Simulation summary

Crystal  Symmetry  expt.  Functional  Result
Cs2SnF4  Cmcm  -  r2SCAN  computed smallest valence-to-conduction band separation at the same k-point 2.20 eV; computed E_g (with SOC) 2.16 eV
Ca4BiO(PO4)3  P21/m  -  r²SCAN shifted to the HSE06 gap+SOC  real part of the refractive index for E ∥ b at 589 nm 1.78; n (λ = 589 nm, E at 26° to a) 1.80; refractive index at 589 nm at 56° to the c axis 1.83
BaMgInGe2  I-4m2  -  r2SCAN  reflectivity (450 nm) 57 %; reflectivity (550 nm) 53 %; reflectivity (633 nm) 48 %; reflectivity (650 nm) 47 %
Co2PdGe2  P4/mbm  -  r2SCAN  EFG V_zz (Co) 2.16 ×10²¹ V/m²; quadrupole asymmetry parameter for cobalt 0.66; magnitude of the Co quadrupole coupling constant 21.9 MHz; highest ν_NQR(Co) 4.48 MHz; EFG V_zz (Pd) -6.10 ×10²¹ V/m²; quadrupole asymmetry parameter for palladium 0.00
PbPuF6  R-3m, No. 166  -  r2SCAN  plutonium site moment 3.51 μ_B
FrTl2In  P21/m, No. 11  -  r2SCAN  computed VBM–CBM gap 0.0 eV
Sc2ZrAl5  I4/mmm, No. 139  -  r2SCAN  net magnetic moment μ 0.1 μB/atom
B2 PdCu  Pm-3m, No. 221  -  r2SCAN  rigidity modulus 49.9 GPa; elastic modulus 137 GPa; Poisson's ratio 0.37; D_calc 10.7 g/cm³; B 174 GPa; A_U 5.1
NaHfO(AsO4)  C2/c, No. 15  -  r2SCAN  distance to the convex hull 0.0 meV atom⁻¹; cohesive energy 5.54 eV atom⁻¹; D_calc 5.53 g/cm³; formation enthalpy with spin-orbit coupling -2.472 eV atom⁻¹
C2H4AlCl4Cu  Pna21, No. 33  -  r²SCAN+rVV10  average atomic basin volume of copper from Bader analysis 13.5 Å³; average atomic basin volume of aluminum from Bader analysis 4.5 Å³; average atomic basin volume of carbon from Bader analysis 12.5 Å³; average atomic basin volume of hydrogen from Bader analysis 6.4 Å³; average atomic basin volume of chlorine from Bader analysis 31.5 Å³
Ba4SrU3O12  C2, No. 5  -  r²SCAN+U  average Bader charge of Ba 1.59 e; average Bader charge of Sr 1.59 e; average Bader charge of U 2.67 e; average Bader charge of O -1.33 e
Ba2Sr5Ca4  C2/m  -  r2SCAN  shortest Ca–Ca bond length 3.95 Å; Sr–Ca nearest-neighbor distance 4.02 Å; Ba–Ca nearest-neighbor distance 4.06 Å
Tl3NdSm2S6  C2/m  -  r²SCAN+rVV10 shifted to the HSE06 gap  real part of the refractive index for E ∥ b at 589 nm 2.76; refractive index at 589 nm for light polarized along a 2.76; RI (λ = 589 nm, ⊥ ab plane) 2.81
SiSeS  Cmmm, No. 65  SiSeS (phase not stated): density 2.63 g/cm³ (orthorhombic, shock-synthesised)  r²SCAN+rVV10  rigidity modulus 10.2 GPa; elastic modulus 26.1 GPa; Poisson's ratio 0.27; D_calc 3.11 g/cm³; B 13.9 GPa; A_U 10
Fr2LiYBr6  Fm-3m, No. 225  -  r²SCAN+rVV10  highest ν_NQR(Br) 39.6 MHz
Er2Zn(SO4)2(TeO3)2  P-1  -  r2SCAN  volume per atom 13 Å3/atom